Calculated properties

[r2SCAN+D3(BJ)] In8Te2Se3S3 (space group Cm, no. 8), ultrathin sheet, 1 layer: avg. NN distance rNN = 2.628 Å, separation of the outermost nuclei along the surface normal = 5.699 Å, unit-cell edge length a = 4.043 Å, b = 13.94 Å
[PBEsol+D3(BJ)] Ga8Se3S5 (space group P1), neutral Ga vacancy (site 1 of 8), 32-atom cell, from the pure elements (remark: doubtful: it includes the strain energy of another functional's geometry): formation energy = 3.60 eV